Calculated properties

- (101) surface of α-cristobalite SiO2 with 4.9 Q³ silanols/nm², band of the Si-O stretch of OH bonded to Si (mixed with the motion of the slab's own bonds; the higher in wavenumber of 2 such; 2 modes per cell) at the reacting site after the step O-Ru(C5H5)* + HCOOH → O-Ru(O2CH)* + CpH (earlier: RuCp2 binds at O-H and loses Cp as CpH), 1.6 nm² cell: DFT (PBEsol) (remark: not checked against measurements; the product may have lower forms) infrared intensity (per cell, field normal to the surface) 34 km/mol